PBE+D3(BJ) run on NiNb2S5 [Cmcm] finished: volume = 18.7 Å³ per atom
PET-OMat-S (machine-learned potential) run on ordered Sn0.1875Si0.1875Ge0.625 [Imm2] finished: formation energy = 0.05 eV per atom
PBEsol run on C1 Cr1 N2 Ti2 [P-3m1], B atom occupying a C lattice site (BC), 1 of 4 replaced finished: lattice constant a = 2.999 Å, lattice constant c = 7.165 Å, mean distance from the doped site to its 6 nearest neighbours = 2.156 Å, change in volume per atom = 1.035 %
PET-OMat-S (machine-learned potential) run on N3 Sc2 Y1 [Pmmm] finished: shear modulus (Hill average) = 134.1 GPa, Young's modulus (Hill average) = 320.6 GPa
r²SCAN run on Ag1 Mg2 [P6_3/mmc] finished: volume = 20.3 Å³ per atom
r²SCAN run on As1 Ni1 Rh1(100) surface [P4/nmm], 3.6-Å-thick slab finished: work function = 4.85 eV
r²SCAN run on Pt3 Ru5 [P-6m2], Au atom occupying a Pt lattice site (AuPt) (next to 9 Pt and 3 Ru), x_Au = 8.33% finished: lattice constant a = 2.729 Å, lattice constant c = 17.77 Å, mean distance from the doped site to its 12 nearest neighbours = 2.788 Å, change in volume per atom = 0.444 %
PBEsol run on Al1 In1 O3(11-20) surface [R3m], 4.9-Å-thick slab finished: mean distance to the nearest neighbour = 1.869 Å, distance between the film's outermost nuclei = 4.364 Å, shortest distance between two atoms = 1.741 Å
PBEsol run on chalcopyrite copper aluminium ditelluride(110) surface, 4.2-Å-thick slab finished: electron affinity = 3.74 eV
r²SCAN run on scandium orthotantalate [Cmc2_1] finished: lattice constant a = 3.733 Å, lattice constant b = 15.64 Å, lattice constant c = 5.219 Å, density = 6.317 g/cm³, mean distance to the nearest neighbour = 1.957 Å, mean distance from Ta to its 6 nearest neighbours = 1.988 Å
PBE run on Ga1 In1 Se1 Te1, Cd atom occupying an In lattice site (CdIn) in a sheet, x_Cd = 25% finished: computed widest gap near the Fermi level = 0.395 eV, computed gap between filled and empty levels = 0.000 eV
r2SCAN+rVV10 run on Mo1 Re1 S8 Ta2 [Cm] (remark: doubtful: it includes the strain energy of another functional's geometry) finished: energy of mixing from TaMoS4 and TaReS4 in the Pm structure = -10.14 meV/atom
PBE+D3(BJ) run on Li1 Zn1(110) surface [Pm-3m], 10.7-Å-thick slab finished: computed band gap = 0.00 eV
SevenNet-0 (machine-learned potential) run on Ni2ZnGa [P4/mmm], (110) surface, 10.1 Å film finished: surface energy = 1.13 J/m²
PBE run on Li4AgCl5 [I4/mmm] finished: formation energy = -1.56 eV per atom
PBEsol run on As1 In3 P1 Sb1 [P3m1] (remark: doubtful) finished: shear modulus (Hill average) = 21.69 GPa, Young's modulus (Hill average) = 57.19 GPa, elastic constant C11 = 82.56 GPa, elastic constant C12 = 42.39 GPa, elastic constant C13 = 30.66 GPa, elastic constant C33 = 100.4 GPa